Relaxed structures from a DFT study of an ordered monolayer of the carboxylic acid C12H24O3 (R-COOH → RCOO* + ½ H2, R = 11-hydroxyundecyl) on bare Au(111)

They can include metastable forms, forms that only their symmetry keeps from distorting, and reference structures, such as a clean host or a free molecule. Many lattices were held, and may come from another functional. Learned potentials proposed many of the starting structures, and made any amorphous part.

A slab (20 Au, 24 C, 46 H and 6 O atoms), relaxed in rev-vdW-DF2 with the first 10 atoms held:
96
Lattice="-1.4497 7.5328 0 -4.3491 -2.5109 0 0 0 42" pbc="T T F"
Au -4.349 -0.837 1
Au -1.45 -0.837 1
Au -2.899 1.674 1
Au -4.349 4.185 1
Au -1.45 4.185 1
Au -2.899 -1.674 3.367
Au -4.349 0.837 3.367
Au -1.45 0.837 3.367
Au -2.899 3.348 3.367
Au -1.45 5.859 3.367
Au -4.308 2.448 5.74
Au -2.846 4.998 5.717
Au -2.843 -0.04 5.77
Au -1.424 2.48 5.803
Au -5.766 5.016 5.751
Au -4.256 -0.924 8.133
Au -2.838 1.618 8.147
Au -4.261 4.122 8.056
Au -1.393 4.14 8.129
Au -2.797 6.618 8.126
O -4.097 -0.646 10.312
O -3.022 1.382 10.333
O -1.642 4.337 10.344
O -2.546 6.441 10.36
C -3.562 0.362 10.872
C -2.071 5.395 10.907
C -3.521 0.331 12.393
C -2.025 5.382 12.428
H -2.54 -0.11 12.647
H -0.329 1.039 12.602
H -3.189 3.567 12.582
H -1.066 4.932 12.73
H -3.487 1.37 12.758
H -1.269 2.508 12.783
H -4.142 5.045 12.769
H -2.046 6.42 12.795
C -4.649 -0.461 13.045
C -3.179 4.575 13.036
C -4.478 -0.541 14.562
C -3.03 4.479 14.556
H -3.503 -1.007 14.797
H -1.309 0.178 14.845
H -4.209 2.686 14.836
H -2.057 4.01 14.792
H -4.422 0.481 14.986
H -2.974 5.499 14.982
H -2.216 1.672 15.063
H -5.119 4.181 15.053
C -1.239 1.198 15.272
C -4.142 3.706 15.26
C -1.026 1.1 16.781
C -3.928 3.61 16.772
H -4.396 -1.883 16.984
H -2.948 3.139 16.972
H -2.201 -0.691 17.084
H -5.099 1.817 17.063
H -0.952 2.12 17.208
H -3.857 4.629 17.199
H -3.103 0.803 17.321
H -1.654 5.819 17.31
C -2.123 0.328 17.511
C -5.022 2.832 17.499
C -1.882 0.23 19.016
C -4.79 2.719 19.006
H -0.9 -0.245 19.2
H -3.807 2.25 19.193
H -3.039 -1.566 19.347
H -1.607 3.432 19.264
H -1.799 1.249 19.442
H -4.721 3.733 19.445
H -2.513 4.915 19.536
H -3.949 -0.078 19.59
C -1.532 4.438 19.722
C -2.963 -0.544 19.767
C -1.319 4.291 21.229
C -2.69 -0.631 21.268
H -4.692 1.304 21.429
H -2.513 2.492 21.427
H -3.126 6.491 21.429
H -5.147 5.017 21.61
H -2.671 0.385 21.705
H -3.404 3.987 21.692
H -1.257 5.292 21.697
H -0.375 1.403 21.892
C -2.439 3.491 21.893
C -3.698 -1.492 22.026
C -2.282 3.322 23.401
C -3.359 -1.574 23.505
H -1.405 2.695 23.63
H -3.716 5.859 23.639
H -2.102 4.307 23.877
H -3.676 -0.656 24.03
O -3.41 2.662 23.994
H -4.173 3.284 23.965
O -5.478 4.796 24.068
H -5.575 4.93 25.029

A slab (20 Au, 24 C, 46 H and 6 O atoms), relaxed in rev-vdW-DF2 with the first 10 atoms held:
96
Lattice="-1.4497 7.5328 0 -4.3491 -2.5109 0 0 0 42" pbc="T T F"
Au -4.349 -0.837 1
Au -1.45 -0.837 1
Au -2.899 1.674 1
Au -4.349 4.185 1
Au -1.45 4.185 1
Au -2.899 -1.674 3.367
Au -4.349 0.837 3.367
Au -1.45 0.837 3.367
Au -2.899 3.348 3.367
Au -1.45 5.859 3.367
Au -2.861 0.006 5.741
Au -1.445 2.5 5.721
Au -5.774 4.976 5.715
Au -4.327 2.481 5.828
Au -2.903 4.979 5.779
Au -4.334 -0.846 8.023
Au -1.478 -0.81 8.062
Au -1.498 4.123 8.105
Au -4.404 4.177 8.197
Au -2.921 1.673 8.254
O -2.809 6.425 10.191
O -1.203 3.865 10.277
O -4.901 4.249 10.42
O -2.033 1.747 10.465
C -1.293 2.712 10.831
C -1.716 6.501 10.85
H -4.084 -0.906 11.765
C -4.675 0 11.999
H -3.975 0.85 11.974
C -1.926 6.244 12.333
H -2.383 5.24 12.392
H -1.262 -0.583 12.66
H -4.293 3.091 12.912
H -4.58 4.822 13.115
C -5.052 3.83 13.231
C -0.95 2.388 13.395
H -1.5 1.435 13.491
H -1.693 3.194 13.549
H -3.41 -0.759 14.241
H -3.722 0.974 14.37
C -4.204 -0.019 14.463
C -5.45 3.606 14.69
H -1.512 5.096 14.808
H -1.934 6.804 14.946
H -3.484 3.121 15.46
H -3.907 4.834 15.578
C -4.319 3.812 15.693
C -4.669 -0.208 15.908
H -0.735 1.286 16.039
H -1.15 3.003 16.126
H -2.69 -0.65 16.668
H -3.147 1.052 16.784
C -3.536 0.023 16.912
C -4.769 3.602 17.137
H -5.148 2.568 17.258
H -5.632 4.265 17.35
H -2.801 3.211 17.944
H -3.303 4.902 18.051
C -3.67 3.863 18.164
C -3.933 -0.183 18.375
H -4.279 -1.224 18.523
H -4.803 0.461 18.612
H -1.92 -0.505 19.104
H -2.466 1.171 19.21
C -2.797 0.124 19.353
C -4.121 3.634 19.604
H -4.462 2.587 19.722
H -5.008 4.264 19.814
H -2.141 3.319 20.421
H -2.708 4.988 20.524
C -3.036 3.936 20.635
C -3.172 -0.095 20.82
H -3.468 -1.151 20.968
H -4.067 0.508 21.067
H -1.136 -0.319 21.51
H -1.773 1.32 21.674
C -2.042 0.254 21.791
C -3.493 3.696 22.073
H -3.782 2.635 22.199
H -4.418 4.279 22.255
H -1.527 3.481 22.983
H -2.149 5.134 22.974
C -2.449 4.079 23.119
C -2.387 -0.044 23.251
H -2.631 -1.116 23.358
H -3.289 0.514 23.562
H -0.289 -0.109 23.788
C -1.243 0.277 24.199
H -1.132 1.367 24.335
C -2.954 3.905 24.551
H -3.941 4.398 24.662
H -3.115 2.836 24.777
O -1.498 -0.356 25.476
O -2.034 4.41 25.519
H -2.216 5.373 25.606
H -1.121 0.196 26.185

A slab (20 Au, 24 C, 46 H and 6 O atoms), relaxed in rev-vdW-DF2 with the first 10 atoms held:
96
Lattice="-1.4497 7.5328 0 -4.3491 -2.5109 0 0 0 42" pbc="T T F"
Au -4.349 -0.837 1
Au -1.45 -0.837 1
Au -2.899 1.674 1
Au -4.349 4.185 1
Au -1.45 4.185 1
Au -2.899 -1.674 3.367
Au -4.349 0.837 3.367
Au -1.45 0.837 3.367
Au -2.899 3.348 3.367
Au -1.45 5.859 3.367
Au -2.882 -0.032 5.737
Au -5.753 4.979 5.711
Au -4.323 2.478 5.782
Au -1.421 2.458 5.8
Au -2.852 4.944 5.751
Au -4.298 -0.966 8.102
Au -2.863 1.542 8.13
Au -4.299 4.111 8.139
Au -2.836 6.604 8.053
Au -1.411 4.1 8.169
O -4.26 -1.207 10.309
O -3.114 1.605 10.307
O -1.059 4.22 10.367
O -4.291 4.531 10.363
C -4.248 1.722 10.883
C -4.954 5.482 10.89
C -3.355 -1.855 12.392
C -4.146 1.932 12.389
H -2.724 -0.953 12.504
H -3.502 2.822 12.504
H -0.922 1.634 12.59
H -1.716 5.394 12.618
H -3.565 1.089 12.802
H -4.24 4.833 12.813
H -0.922 -0.064 13.081
C -0.332 0.87 13.125
H -1.7 3.696 13.082
C -1.111 4.628 13.134
C -4.464 -1.242 14.584
H -3.899 -0.291 14.617
C -5.228 2.513 14.594
H -4.654 3.459 14.625
H -2.07 2.152 14.875
H -2.822 5.923 14.907
H -3.819 -1.99 15.083
H -4.582 1.759 15.084
H -1.955 0.465 15.387
C -1.407 1.426 15.383
H -2.718 4.236 15.419
C -2.161 5.192 15.409
C -1.164 1.875 16.823
H -0.631 2.845 16.816
C -1.904 5.643 16.849
H -1.37 6.612 16.836
H -3.137 2.702 17.147
H -2.42 -1.056 17.195
H -0.48 1.161 17.319
H -1.214 4.928 17.338
H -2.958 1.03 17.688
C -2.439 2.007 17.652
H -3.696 4.799 17.717
C -3.173 5.774 17.691
H -1.674 3.476 19.042
H -0.967 -0.3 19.1
C -2.179 2.493 19.077
C -2.913 6.244 19.124
H -4.171 3.264 19.42
H -3.453 -0.524 19.472
H -1.467 1.807 19.574
H -2.194 5.558 19.61
C -3.444 2.6 19.924
C -2.732 -1.2 19.972
H -3.931 1.607 19.978
H -4.673 5.342 20.003
C -3.18 3.104 21.342
H -2.746 4.12 21.298
C -2.497 -0.706 21.402
H -2.007 0.284 21.368
H -4.496 0.065 21.678
H -2.412 2.47 21.823
H -5.207 3.765 21.785
H -3.235 6.157 21.921
C -3.791 -0.599 22.21
H -4.867 2.087 22.22
C -4.434 3.103 22.214
H -4.288 -1.585 22.274
C -3.591 -0.058 23.623
H -3.018 0.886 23.594
C -4.157 3.496 23.655
H -4.096 4.592 23.772
H -3.199 3.064 23.998
H -2.983 -0.768 24.216
O -4.849 0.124 24.292
H -5.02 1.089 24.393
O -5.251 2.972 24.46
H -5.169 3.324 25.366

A slab (12 Au, 12 C, 23 H and 3 O atoms), relaxed in rev-vdW-DF2 with the first 6 atoms held:
50
Lattice="0 5.0219 0 -4.3491 -2.5109 0 0 0 42" pbc="T T F"
Au -1.45 -0.837 1
Au -2.899 1.674 1
Au 0 1.674 1
Au -2.899 -1.674 3.367
Au -1.45 0.837 3.367
Au 0 3.348 3.367
Au -1.451 2.508 5.741
Au -2.923 0.02 5.77
Au -4.321 2.524 5.775
Au -1.456 -0.804 8.08
Au -0.01 1.729 8.134
Au -2.899 1.728 8.187
O -0.244 1.592 10.325
O -2.535 1.572 10.425
C -1.369 1.479 10.92
H -2.436 -0.62 12.302
C -1.255 1.19 12.413
H -0.252 0.765 12.573
H -1.274 2.164 12.939
C -2.327 0.254 12.971
H -3.31 0.759 12.963
H -0.968 4.32 14.349
C -1.958 -0.205 14.384
H -3.125 2.994 14.357
C -2.965 -1.159 15.024
H -1.823 0.678 15.04
H -3.95 -0.659 15.109
H -1.544 2.855 16.306
H -3.716 1.558 16.378
C -2.524 3.364 16.4
H -2.348 -0.792 17.068
C -3.524 2.413 17.055
H -0.149 0.416 17.17
H -2.09 1.372 18.298
H -4.251 0.08 18.379
C -3.065 1.887 18.415
C -4.065 0.931 19.063
H -2.872 2.74 19.094
H -0.691 3.954 19.177
H -2.619 -0.083 20.316
H -0.396 1.062 20.33
C -3.612 0.398 20.422
C -0.245 1.907 21.026
H -3.476 1.244 21.121
H -1.232 2.391 21.157
H -3.108 -1.583 22.259
C -4.121 -1.157 22.363
O -0.589 0.271 22.846
H -4.066 -0.345 23.116
H -1.471 0.625 23.065

A slab (12 Au, 12 C, 23 H and 3 O atoms), relaxed in rev-vdW-DF2 with the first 6 atoms held:
50
Lattice="0 5.0219 0 -4.3491 -2.5109 0 0 0 42" pbc="T T F"
Au -1.45 -0.837 1
Au -2.899 1.674 1
Au 0 1.674 1
Au -2.899 -1.674 3.367
Au -1.45 0.837 3.367
Au 0 3.348 3.367
Au -0.01 0.011 5.738
Au -2.907 -0.025 5.771
Au -1.427 2.528 5.766
Au -2.88 1.676 8.074
Au -1.406 4.179 8.132
Au -4.311 -0.848 8.178
O -1.423 -0.539 10.32
O -0.307 1.462 10.411
C -0.982 0.506 10.906
H -2.29 2.519 12.242
C -1.338 0.581 12.387
H -2.225 -0.055 12.525
H -0.513 0.098 12.947
C -1.601 1.987 12.925
H -0.665 2.576 12.921
H -3.2 -1.191 14.29
H -3.121 1.301 14.296
C -2.197 1.913 14.333
H -1.506 1.36 14.999
C -2.527 3.264 14.963
H -1.604 3.87 15.049
H -4.11 2.531 16.242
H -4.177 0.035 16.301
C -3.185 3.135 16.337
C -3.526 -0.545 16.983
H -2.522 2.559 17.012
H -2.601 0.054 17.095
H -0.789 1.233 18.225
C -4.211 -0.682 18.342
H -0.855 3.749 18.308
H -3.565 -1.269 19.023
C -0.202 3.17 18.99
H -3.627 1.258 19.101
H -1.921 -0.081 20.269
H -1.792 2.41 20.251
C -0.884 3.036 20.353
C -1.264 -0.638 20.963
H -0.211 2.5 21.047
H -0.354 -0.025 21.097
H -2.86 -1.435 22.195
C -1.979 -0.778 22.301
O -2.496 0.472 22.797
H -1.74 1.047 23.019
H -1.305 3.779 23.047

A slab (12 Au, 12 C, 23 H and 3 O atoms), relaxed in rev-vdW-DF2 with the first 6 atoms held:
50
Lattice="0 5.0219 0 -4.3491 -2.5109 0 0 0 42" pbc="T T F"
Au -1.45 -0.837 1
Au -2.899 1.674 1
Au 0 1.674 1
Au -2.899 -1.674 3.367
Au -1.45 0.837 3.367
Au 0 3.348 3.367
Au -2.882 0.004 5.736
Au -4.343 2.485 5.768
Au -1.463 2.531 5.77
Au -4.339 -0.844 8.076
Au -2.893 1.657 8.129
Au -1.448 4.178 8.174
O -2.753 1.441 10.323
O -1.591 -0.538 10.408
C -2.167 0.476 10.918
C -2.204 0.578 12.435
H -0.017 3.108 12.361
H -2.018 1.634 12.685
H -3.68 -0.939 12.932
H -1.396 -0.035 12.867
C -3.573 0.161 12.996
C -3.745 0.639 14.44
H -1.557 3.082 14.424
H -3.65 1.743 14.456
H -2.911 0.258 15.062
H -0.8 1.655 15.144
C -0.725 2.759 15.08
H -3.084 -1.743 16.442
H -0.853 4.473 16.391
C -0.923 3.369 16.468
C -2.254 2.996 17.118
H -0.09 3.062 17.131
H -2.316 1.895 17.224
H -2.415 -0.269 18.369
C -2.469 -1.37 18.482
H -0.279 1.031 18.452
C -3.797 -1.745 19.135
H -1.634 3.381 19.157
H -3.848 2.177 19.257
H -3.95 0.026 20.372
H -1.84 1.335 20.427
C -4.021 -1.073 20.49
C -1.017 1.076 21.117
H -3.206 -1.354 21.182
H -1.072 -0.015 21.28
H -1.205 2.881 22.298
C -1.252 1.784 22.438
O -2.551 1.394 22.936
H -0.46 1.51 23.163
H -2.76 1.954 23.706

A slab (28 Au, 24 C, 46 H and 6 O atoms), relaxed in rev-vdW-DF2 with the first 14 atoms held:
104
Lattice="-7.2484 2.5109 0 -5.7987 -5.0219 0 0 0 42" pbc="T T F"
Au -8.698 -3.348 1
Au -5.799 -3.348 1
Au -10.148 -0.837 1
Au -7.248 -0.837 1
Au -4.349 -0.837 1
Au -1.45 -0.837 1
Au -5.799 1.674 1
Au -7.248 -4.185 3.367
Au -11.598 -1.674 3.367
Au -8.698 -1.674 3.367
Au -5.799 -1.674 3.367
Au -2.899 -1.674 3.367
Au -7.248 0.837 3.367
Au -4.349 0.837 3.367
Au -10.147 -2.546 5.726
Au -8.656 -0.052 5.745
Au -2.902 -0.044 5.732
Au -7.245 2.489 5.731
Au -7.217 -2.529 5.776
Au -4.35 -2.535 5.752
Au -5.799 -0.003 5.795
Au -8.691 -3.403 8.108
Au -5.815 -3.425 8.126
Au -10.09 -0.886 8.098
Au -4.32 -0.908 8.107
Au -1.454 -0.902 8.105
Au -5.772 1.668 8.142
Au -7.243 -0.877 8.227
O -5.757 -3.673 10.346
O -4.547 -0.849 10.288
O -11.525 -2.906 10.37
O -6.828 -0.714 10.455
C -12.202 -1.973 10.912
C -5.645 -0.689 10.918
H -3.331 -2.642 11.935
H -3.998 1.095 12.086
H -9.8 -1.689 12.233
C -11.963 -1.739 12.395
H -3.318 -0.482 12.446
C -5.476 -0.433 12.415
C -10.612 -1.027 12.583
H -6.325 0.187 12.745
C -4.124 0.212 12.737
H -5.539 -3.638 12.794
H -11.957 -2.705 12.924
H -5.585 -1.407 12.93
H -8.84 0.832 13.582
H -8.213 -2.943 13.731
H -8.221 -0.762 14.016
C -10.377 -0.624 14.038
H -1.782 0.486 14.15
C -3.937 0.621 14.197
C -8.995 -0.017 14.277
C -8.35 -3.791 14.429
H -3.908 -2.416 14.353
H -4.717 1.347 14.494
H -10.501 -1.508 14.693
H -4.074 -0.254 14.861
H -7.182 1.826 15.275
H -6.507 -1.936 15.356
C -8.79 0.451 15.718
H -5.944 -3.546 15.804
H -6.641 0.216 15.752
C -8.096 -3.317 15.859
H -2.294 -1.288 15.964
C -7.389 0.997 15.981
C -6.683 -2.766 16.069
H -8.839 -2.545 16.132
H -8.988 -0.392 16.409
H -8.266 -4.156 16.56
H -11.352 -2.194 16.918
H -4.797 -0.945 16.972
H -4.27 -2.561 17.44
H -5.036 1.218 17.414
C -7.178 1.493 17.411
C -6.418 -2.276 17.494
C -11.563 -3.004 17.643
H -0.663 -0.222 17.637
C -4.992 -1.762 17.695
H -7.136 -1.475 17.75
H -7.388 0.672 18.125
H -6.623 -3.092 18.212
H -9.64 -1.207 18.52
H -3.136 0.097 18.482
H -9.18 -2.847 18.973
H -2.545 -1.482 19.017
C -11.306 -2.488 19.059
C -4.706 -1.249 19.109
C -9.862 -2.02 19.236
C -3.286 -0.692 19.241
H -12.007 -1.662 19.285
H -5.441 -0.466 19.37
H -4.867 -2.061 19.843
H -5.73 1.73 19.789
H -1.015 0.082 20.524
O -7.573 -4.335 20.63
C -9.514 -1.552 20.646
C -2.994 -0.091 20.61
H -7.69 -2.24 20.771
O -8.105 -1.351 20.812
H -9.993 -0.585 20.868
H -3.789 0.616 20.894
H -9.898 -2.276 21.394
H -2.957 -0.872 21.392

A slab (28 Au, 24 C, 46 H and 6 O atoms), relaxed in rev-vdW-DF2 with the first 14 atoms held:
104
Lattice="-2.8994 10.0437 0 -4.3491 -2.5109 0 0 0 42" pbc="T T F"
Au -4.349 -0.837 1
Au -1.45 -0.837 1
Au -2.899 1.674 1
Au -4.349 4.185 1
Au -1.45 4.185 1
Au -5.799 6.696 1
Au -2.899 6.696 1
Au -2.899 -1.674 3.367
Au -4.349 0.837 3.367
Au -1.45 0.837 3.367
Au -5.799 3.348 3.367
Au -2.899 3.348 3.367
Au -4.349 5.859 3.367
Au -2.899 8.37 3.367
Au -5.808 5.034 5.704
Au -2.878 5.022 5.737
Au -4.357 7.58 5.74
Au -2.924 0.011 5.84
Au -0.019 0.032 5.753
Au -4.338 2.509 5.752
Au -1.466 2.508 5.832
Au -1.516 4.25 8.132
Au -4.387 4.28 8.102
Au -5.779 6.69 8.093
Au -2.902 6.749 8.143
Au -4.42 -0.861 8.197
Au -1.487 -0.847 8.17
Au -2.993 1.713 8.209
O -5.613 1.991 10.303
O -3.893 9.242 10.35
O -4.256 -1.299 10.4
O -3.323 1.942 10.426
C -0.223 0.075 10.873
C -4.489 2.113 10.902
H -6.164 6.297 11.833
H -3.694 4.471 11.883
H -2.566 -1.209 12.119
C -6.79 7.149 12.165
C -4.611 2.554 12.354
H -5.668 2.804 12.521
C -3.722 3.749 12.722
H -3.21 9.22 12.824
H -2.681 3.409 12.859
C -5.938 8.192 12.879
H -4.373 1.687 12.992
H -4.662 -0.509 13.394
H -5.119 7.671 13.408
H -3.202 6.31 13.664
H -2.541 0.756 13.764
H -5.266 4.831 13.771
C -3.801 -0.999 13.891
C -4.251 4.442 13.981
C -2.901 0.052 14.541
C -3.376 5.587 14.487
H -4.233 -1.65 14.677
H -4.378 3.698 14.79
H -2.377 5.197 14.765
H -1.991 -0.448 14.929
H -4.502 1.291 15.324
H -4.979 6.719 15.401
H -2.905 8.174 15.384
H -2.373 2.625 15.476
C -3.56 0.828 15.68
C -3.985 6.322 15.683
C -3.115 7.462 16.208
C -2.657 1.909 16.273
H -3.861 0.121 16.477
H -4.174 5.599 16.499
H -2.128 7.062 16.513
H -1.708 1.449 16.61
H -4.267 3.089 17.112
H -6.956 7.525 17.114
H -4.714 8.644 17.062
H -2.178 4.501 17.159
C -3.294 2.669 17.437
C -3.743 8.216 17.38
C -2.856 9.33 17.933
C -2.414 3.794 17.978
H -3.984 7.501 18.189
H -3.531 1.963 18.258
H -1.441 3.379 18.301
H -6.241 6.392 18.27
H -3.871 -0.603 18.746
H -1.583 0.448 18.77
H -4.026 4.975 18.818
H -1.928 6.391 18.849
C -0.598 0.058 19.086
C -3.052 4.558 19.139
C -4.079 -1.297 19.582
C -2.164 5.685 19.666
H -3.099 -1.677 19.925
H -3.701 9.405 19.921
H -5.546 2.763 20.01
H -3.288 3.853 19.958
H -1.388 2.345 20.389
H -3.779 6.885 20.464
C -4.734 -0.512 20.702
C -2.814 6.457 20.799
O -3.883 0.614 21.017
O -6.257 4.995 21.208
H -0.521 1.356 21.595
H -3.032 5.781 21.649
H -4.34 1.17 21.675
H -2.361 8.059 21.869

A slab (28 Au, 24 C, 46 H and 6 O atoms), relaxed in rev-vdW-DF2 with the first 14 atoms held:
104
Lattice="-7.2484 2.5109 0 -5.7987 -5.0219 0 0 0 42" pbc="T T F"
Au -8.698 -3.348 1
Au -5.799 -3.348 1
Au -10.148 -0.837 1
Au -7.248 -0.837 1
Au -4.349 -0.837 1
Au -1.45 -0.837 1
Au -5.799 1.674 1
Au -7.248 -4.185 3.367
Au -11.598 -1.674 3.367
Au -8.698 -1.674 3.367
Au -5.799 -1.674 3.367
Au -2.899 -1.674 3.367
Au -7.248 0.837 3.367
Au -4.349 0.837 3.367
Au -10.155 -2.549 5.727
Au -8.664 -0.056 5.747
Au -2.909 -0.047 5.73
Au -7.252 2.487 5.735
Au -7.224 -2.533 5.779
Au -4.358 -2.538 5.753
Au -5.809 -0.004 5.794
Au -8.709 -3.409 8.109
Au -5.834 -3.433 8.138
Au -10.106 -0.893 8.101
Au -4.339 -0.918 8.096
Au -1.468 -0.908 8.107
Au -5.791 1.662 8.148
Au -7.262 -0.884 8.231
O -4.542 -0.85 10.269
O -5.767 -3.671 10.366
O -11.527 -2.898 10.379
O -6.821 -0.722 10.463
C -12.199 -1.963 10.925
C -5.634 -0.687 10.912
H -3.313 -2.62 11.922
H -3.972 1.114 12.022
H -9.775 -1.663 12.225
C -11.938 -1.719 12.403
H -3.279 -0.458 12.381
C -5.437 -0.413 12.401
C -10.587 -1.001 12.576
H -6.28 0.21 12.741
C -4.08 0.238 12.684
H -5.511 -3.619 12.809
H -11.922 -2.683 12.937
H -5.533 -1.381 12.929
H -8.111 -2.939 13.621
H -8.8 0.854 13.561
H -8.189 -0.741 14.004
C -10.344 -0.59 14.027
H -1.709 0.494 14.085
C -3.863 0.66 14.134
C -8.267 -3.765 14.344
H -3.872 -2.377 14.341
C -8.959 0.011 14.261
H -4.631 1.395 14.439
H -10.472 -1.47 14.688
H -3.995 -0.208 14.809
H -7.136 1.856 15.245
H -6.412 -1.903 15.281
H -5.87 -3.518 15.74
H -6.599 0.245 15.724
C -8.747 0.489 15.698
C -8.018 -3.269 15.768
H -2.246 -1.244 15.942
C -6.605 -2.73 15.992
H -8.757 -2.486 16.022
C -7.343 1.031 15.955
H -8.948 -0.347 16.395
H -8.206 -4.098 16.477
H -11.302 -2.155 16.867
H -4.737 -0.905 16.908
H -4.207 -2.517 17.377
C -6.355 -2.24 17.42
H -4.978 1.262 17.369
C -7.121 1.532 17.383
C -11.505 -2.96 17.6
C -4.933 -1.722 17.63
H -0.605 -0.182 17.61
H -7.076 -1.442 17.67
H -6.563 -3.058 18.136
H -7.326 0.715 18.103
H -9.588 -1.139 18.431
H -3.097 0.149 18.408
H -9.102 -2.771 18.885
C -11.231 -2.432 19.009
H -2.493 -1.416 18.965
C -4.655 -1.206 19.044
C -9.787 -1.949 19.157
H -11.934 -1.61 19.241
C -3.243 -0.632 19.176
H -5.402 -0.435 19.305
H -5.635 1.791 19.748
H -4.806 -2.021 19.778
C -2.961 -0.011 20.538
H -0.986 0.163 20.45
O -7.543 -4.252 20.55
H -7.571 -2.105 20.639
C -9.41 -1.464 20.552
O -8.002 -1.223 20.671
H -9.908 -0.509 20.785
H -3.76 0.696 20.809
H -9.742 -2.193 21.319
H -2.925 -0.781 21.33
